Formula; Case; Method; Remark; Ec(Γ) − E_CBM in the undoped host [eV]; Doping-induced change in the conduction valley offset EΓ − Ec [eV]; Energy of the conduction valley at 0.94 along Γ→M above the CBM, undoped host [eV]; Δ(E_valley − E_CBM) on doping for the conduction valley at fraction 0.94 from Γ toward M [eV]
GaAlAs2 (space group P-4m2) in which Si replaces 3.12% of the Ga atoms (3.4×10²⁰ cm⁻³); chemically ordered alloy, periodic neutral impurities, r2SCAN lattice of the undoped host, spin-orbit coupling neglected; LAK on r2SCAN geometries; not checked against measurements; 0.144; -0.006; 0.248; 0.025